Computed values

We ran HSE06 hybrid DFT on F on O's site next to interstitial H in monoclinic HfO2 (P21/c) (charge +1, spin 1/2, on the O site with 3 Hf at a mean 2.08 Å, about C1 symmetry, nucleus: Hf with 7 O at 2.05 to 2.27 Å, 5.66 Å from the atom with the most spin) (remark: hardly checked against measurements for such a metal; this charge is never the stable one; the orbital term is left out, and may be large; the isotropic part lacks core polarization) and found that its smallest-magnitude principal value of the ¹⁷⁷Hf hyperfine tensor is 15.4 MHz, its intermediate-magnitude principal value of the ¹⁷⁷Hf hyperfine tensor is 16.4 MHz and its hafnium-177 hyperfine interaction tensor eigenvalue farthest from zero is 16.8 MHz.